Calculated properties

Task: estimate the LDA result for wurtzite Al0.75Sc0.25N with zirconium substituted on 6.25% of cation sites and a compensating cation-vacancy concentration of 2.08% of cation sites ((0001)-oriented film at -3% biaxial strain, single Al32Sc12Zr3N48 special quasirandom structure) (remark: not checked against measurements).
Answer: a-axis lattice constant 3.162 angstrom and cell parameter c 5.041 angstrom

Task: estimate the r²SCAN+rVV10 result for the reaction Si-O + H2O → Si-OH + H-O of one molecule with one Si-O bond in SiO2 (amorphous, ordinary density, from bond switching) (attack at the Si of one SiO4 unit, 1.64 Å bond picked for low final-state energy, leaving O shared by 2 Si with a bridging angle of 143°) (remark: not checked against measurements; the glass is a bond-switching model).
Answer: relative energy ΔE of the reactant complex (free gas + empty glass = 0) -0.34 eV

Task: estimate the r²SCAN-D4//ωB97X-D3(BJ) result for the gas-phase dissociative electron attachment e⁻ + PMe2(OtBu) → PMe2 + OtBu⁻ (remark: not checked against measurements).
Answer: thermochemical threshold at 0 K 1.66 eV

Q: What does r²SCAN+rVV10 give for W(CO)6(ads) on β-Si3N4(0001), surface termination 6.0 OH/nm² + 6.0 NH/nm² (molecular adsorption, coverage 0.67 nm⁻²) (remark: the surface is metastable, as it has a lower form)?
A: The surface deformation energy is 0.03 eV, the E_def(adsorbate) is 0.01 eV, the interaction energy of the deformed adsorbate and surface is -0.70 eV and the nonlocal dispersion component of E_ads is -0.38 eV.